Calculated properties

When V<sub>5</sub>WAl<sub>2</sub> [P-4m2] is calculated with r2SCAN meta-GGA, the average V Bader charge is 0.32 e, the average W Bader charge is -2.20 e and the average Al Bader charge is 0.29 e.
We ran r2SCAN with spin–orbit coupling on CaInGaO<sub>4</sub> [Cmcm] and found that its VB spin splitting is 0.00 meV, its coefficient α of the SOC-induced valence-band spin splitting is 0.00 eV Å, its spin-splitting energy ΔE (CB) is 0.00 meV and its conduction band spin splitting parameter α<sub>c</sub> is 0.00 eV Å.
We ran r2SCAN+rVV10 on Ac(OH)<sub>2</sub>I [P2<sub>1</sub>/m] and found that its computed electronic band gap is 4.19 eV.
We ran HSE06 hybrid DFT on LaBiOTe<sub>2</sub> [P4/nmm] and found that its computed electronic band gap is 0.92 eV.
We ran r2SCAN meta-GGA on KTbMo<sub>2</sub>O<sub>8</sub> [Pbcn] and found that its distance between the nearest molybdenum and oxygen atoms is 1.72 Å, its distance between the nearest terbium and oxygen atoms is 2.30 Å and its distance between the nearest potassium and oxygen atoms is 2.71 Å.
When ThHSI [R3m] is calculated with r2SCAN+rVV10, the normalized first moment of the occupied S 3p projected density of states about the VBM is -1.11 eV, the n(I 5p) per atom summed over filled states is 5.1 and the normalized first moment of the occupied I 5p projected density of states about the VBM is -1.58 eV.
We ran r2SCAN meta-GGA on NaGaSiS<sub>4</sub> [Cmcm] and found that its average Bader volume per Na atom is 9.4 Å^3, its average Bader volume per Ga atom is 12.7 Å^3, its average Bader volume per Si atom is 5.8 Å^3 and its average Bader volume per S atom is 32.0 Å^3.
When BaRhIn<sub>5</sub> [P4/mmm] is calculated with r2SCAN meta-GGA, the K<sub>0</sub> is 54 GPa.
We ran r2SCAN+rVV10 on CsK3Ag2As2 [Pm] and found that its m<sub>h</sub>* along b is 4.3 m_e, its hole effective mass m<sub>h</sub>* at 15° to the [101] axis is 4.6 m_e and its hole effective mass m<sub>h</sub>* at 19° to the [10−1] axis is 7.3 m_e.
When Y<sub>4</sub>AgAl [P4/mmm] is calculated with r2SCAN meta-GGA, the principal component of the electric field gradient at the silver site is -2.97 ×10²¹ V/m², the electric field gradient asymmetry η at the silver nucleus is 0.00, the principal component of the electric field gradient at the aluminum site is -0.99 ×10²¹ V/m², the electric field gradient asymmetry η at the aluminum nucleus is 0.00, the size of the Al NMR quadrupolar coupling C<sub>Q</sub> is 3.50 MHz and the highest ν<sub>NQR</sub>(Al) is 1.05 MHz.
When Ba<sub>2</sub>Mg<sub>15</sub>Al<sub>2</sub> [R-3m] is calculated with r2SCAN meta-GGA, the average volume per atom is 25.6 Å³ per atom.
We ran r2SCAN meta-GGA on Nb<sub>2</sub>RhPt<sub>6</sub> [C2/m] and found that its average Nb Bader charge is 1.64 e, its average Rh Bader charge is -0.23 e and its average Pt Bader charge is -0.51 e.